Computed values

Crystal	Space group	Case	Theory	Result
RhAl	Pm-3m, no. 221	vacancy-mediated molybdenum diffusion, on Rh's site, paired with a vacancy of Rh	r2SCAN	q_Bader(Mo) at the transition state -2.19 e; magnetic moment of Mo at the transition state 0 μ_B; transition-state relaxation volume 5.5 Å³; closest Mo-Al contact in the saddle-point configuration 2.56 Å; closest Mo-Rh contact in the saddle-point configuration 2.99 Å
2H-MoS2	P63/mmc	C on S's site next to Re on Mo's site, 2H polytype, at the measured lattice, charge -1	r2SCAN	⟨q_Bader⟩ over 2 Mo atoms at 2.4 Å from the defect centre 1.32 e; Bader partial charge q on one sulfur atom lying 2.4 Å from the defect center -0.58 e; ⟨q_Bader⟩ over 2 S atoms at 2.6 Å from the defect centre -0.60 e; ⟨q_Bader⟩ over 2 S atoms at 3.2 Å from the defect centre -0.61 e; ⟨q_Bader⟩ over 2 Mo atoms at 3.3 Å from the defect centre 1.28 e; ⟨q_Bader⟩ over 2 S atoms at 3.4 Å from the defect centre -0.65 e